According to DFT-r2SCAN, Zr3SiO8 (I-42m) has an average electron effective mass of 2.00 m_0.
At the DFT-r2SCAN level, BaLaSn3 (Cmcm) shows a wavelength of the dip in reflectivity of 600 nm and a reflectance R(λ_dip) of 43 %.
According to DFT-r2SCAN, LaAg3In2 (Cmmm) has a 5s orbital population per In atom (occupied states) of 1.2, a centre of gravity of the occupied In 5s states with respect to the Fermi energy of -6.01 eV, a 5p orbital population per In atom (occupied states) of 2.5 and a centre of gravity of the occupied In 5p states with respect to the Fermi energy of -2.78 eV.
At the DFT-r2SCAN level, trigonal Rb3Li2ScF9 (P-3m1) shows an enthalpy of formation of -3.19 eV per atom.
According to r2SCAN+rVV10, tetragonal RbNa2SbS4 (I-42m) has an average electron effective mass of 1.10 m_0.
According to DFT-r2SCAN, CaSc(BO3)2 (R-3) has an interband contribution to ε2 at 0.5 eV of 0.89, an interband contribution to ε2 at 0.75 eV of 3.5, an interband contribution to ε2 at 1 eV of 4.4, an interband contribution to ε2 at 1.25 eV of 1.7, an interband contribution to ε2 at 1.5 eV of 3.0 and an interband contribution to ε2 at 2 eV of 1.2.
According to DFT-r2SCAN, tetragonal NbPd5P (P4/mmm) has a 4d orbital population per Nb atom (occupied states) of 3.9, a centre of gravity of the occupied Nb 4d states with respect to the Fermi energy of -3.44 eV, a 4d orbital population per Pd atom (occupied states) of 9.1, a centre of gravity of the occupied Pd 4d states with respect to the Fermi energy of -4.00 eV, a 3p orbital population per P atom (occupied states) of 3.6 and a centre of gravity of the occupied P 3p states with respect to the Fermi energy of -5.46 eV.
According to DFT-r2SCAN, monoclinic ScHfSe3 (C2/m) has a DOS at the Fermi level of 0.35 per eV per atom.